DFT results

compound	space group	functional	bulk modulus [GPa]	experiment
hafnium germanate (HfGeO4)	Cmmm	SevenNet-0 (machine-learned potential)	207	HfGeO4 (I41/a): bulk modulus = 242 GPa
In2SeS	P-6m2	PET-MAD-S 1.6+D3(BJ) (machine-learned potential)	31	-